- 3R-MoS2 (R3m), +2.25% shear strain between [0001] and [11-20]: LDA (remark: doubtful: the result may have an error that comes from the set-up or the analysis) electron effective mass 0.59 m_e [lab value: MoS2 (P63/mmc): electron mass 0.85 m_e (approximate, electron-doped surface layer, density of order 1e13 cm-2, ARPES)]
- Cs1 F6 K1 Ni1 (F-43m, cubic): LDA electron effective mass 2.91 m_e
- Nb1 O10 Ta2 V1 (Pmm2, orthorhombic): r2SCAN electron effective mass 0.93 m_e
- vacancy-ordered double perovskite Cs2PbCl6 (Fm-3m, cubic), uniaxial strain ε = +1.5% along [111]: RPBE electron effective mass 0.70 m_e
- Bi1 Fe1 V1 (F-43m, cubic): AM05 electron effective mass 0.56 m_e
- O6 Pb2 Si1 Ti1 (P4/mmm, tetragonal): PBEsol (remark: doubtful) electron effective mass 0.60 m_e
- Cd1 O6 Sc2 Sn1 (P-3m1, trigonal): rev-vdW-DF2 (remark: doubtful: the gap is so narrow that the bands may be inverted) electron effective mass 0.55 m_e
- SnPbHf2O6 (Amm2): r2SCAN electron effective mass 0.35 m_e
- Ge3 O8 Zr1 (C222, orthorhombic): PBEsol electron effective mass 0.39 m_e
- wurtzite-derived MgGeN2, (001)-plane biaxial strain: -2%: LDA electron effective mass 0.27 m_e
- Al1 O6 Pb2 Ta1 (P4/mmm, tetragonal): LDA (remark: doubtful) electron effective mass 0.40 m_e
- 1T-HfS2 (P-3m1), +3% biaxial strain in the (0001) plane: LDA electron effective mass 0.69 m_e